{"formula": "Hg₃ZnSTe₃", "sg": "R3m, #160", "xc": "GW (G₀W₀@HSE06)", "calculated Eg (direct) [eV]": 0.589}
{"formula": "CaIr₂BP", "sg": "I4mm, #107", "xc": "MS-B86bl", "ΔHf [eV/atom]": -0.64}
{"formula": "TiWGe₄", "sg": "F222, #22", "xc": "HISS", "density of states N(E) averaged over approximately EF ± 0.2 eV [states/eV per atom]": 0.160}
{"formula": "Ba₂BeN₂", "sg": "I4/mmm, #139", "case": "+1.5% [100] uniaxial strain", "xc": "r²SCAN", "volume per atom [Å³ per atom]": 20.6}